ordered Zr₀.₅Hf₀.₅O₂ (space group P2₁/c) ([001] axis strained uniaxially by -2.25%) was studied in MACE-MPA-0+D3(BJ) (machine-learned potential), where its volume per atom equals 13 Å3/atom. Within PBE+D3(BJ), AlB3N3Sb (space group Pmm2) is found to have a volume per atom of 18 Å3/atom. Within PBE, ordered ZnS₀.₈₇₅Se₀.₁₂₅ (space group Pm) ([010] axis strained uniaxially by -1.5%) is found to have a strain energy per atom of 1.381 meV atom⁻¹ and a uniaxial normal stress (compression negative) of -1.327 GPa. Within PBE, ordered Ga₀.₅Al₁.₅O₃ (space group R3) ([112̄0], [0001] shear strain component = +3.6%) (remark: doubtful) is found to have a harmonic mean of the directional hole effective masses of 1.773 m_e. Within r2SCAN+rVV10, the niobium titanium germanide NbTiGe₂ (space group Cmmm) is found to have an electronic DOS in a window of about ±0.2 eV centered on the Fermi energy of 0.463 states/eV per atom and an average electron speed at the Fermi level of 4.471 10⁵ m/s. ordered Mg₀.₅Cd₀.₅S (space group P3m1) was studied in PBE, where its static relative permittivity equals 8. TaWO4 (space group Cmmm) was studied in PBEsol, where its formation enthalpy equals -2.3 eV per atom. Ga5AlN6 (space group Cm) (-1.2% biaxial strain in the (001) plane) was studied in PBEsol, where its lattice parameter a equals 11.54 Å, its b-axis length equals 3.132 Å, its lattice parameter c equals 7.590 Å, its volumetric mass density equals 5.761 g/cm^3, its mean NN distance equals 1.917 Å and its shortest Al–neighbor distance in the first coordination shell equals 1.889 Å. Within PBE, As1 Nb6 Si1 (space group Pm3̄) is found to have an electronic DOS in a window of about ±0.2 eV centered on the Fermi energy of 0.976 states/eV per atom. Within MACE-MPA-0 (machine-learned potential), Ge1 O7 Si1 Y2 (space group Cm) (+1.5% (010) biaxial strain, out-of-plane dimension fixed) is found to have a strain energy per atom of 5.801 meV atom⁻¹ and an avg. in-plane stress (+ = tension) of 4.302 GPa. Within PBEsol, TiRuIrAl intermetallic (space group P4mm) (biaxially strained by +1.2% in the (110) plane) (remark: without LO-TO splitting) is found to have a top zone-centre optical mode of 397 cm^-1. ordered In₀.₅Ga₀.₅N (space group P3m1) was studied in PBEsol (remark: without LO-TO splitting), where its top zone-centre optical mode equals 646 cm^-1. the sodium lithium bismuth sulfide NaLi₂Bi₃S₆ (space group C2/m) (+3% (010) biaxial strain, out-of-plane dimension fixed) was studied in PBE+D4 (remark: doubtful), where its harmonic mean of the directional hole effective masses equals 0.618 m_e. Within PBE, ordered Hf₀.₈₇₅Zr₀.₁₂₅C (space group C2/m) (at p = 10 GPa) is found to have a largest Zr–ligand distance in the first coordination shell of 2.310 Å and a relative volume variation of -3.812 %. Within r2SCAN, C7 Ge1 Si8 (space group Pm) ([001] axis strained uniaxially by -1.2%) is found to have an electronic DOS in a window of about ±0.4 eV centered on the Fermi energy of 0.063 states/eV per atom, a strain energy per atom of 2.223 meV atom⁻¹ and a uniaxial normal stress (compression negative) of -5.246 GPa. Within PBEsol, ordered Ba₀.₅Sr₀.₅Zr₀.₅Ti₀.₅O₃ (space group Pmm2) (uniaxial ε_[001] = -2.4%, ε⊥ = 0) is found to have a mean NN distance of 2.136 Å, a shortest O–neighbor distance in the first coordination shell of 1.937 Å and a largest O–ligand distance in the first coordination shell of 2.056 Å.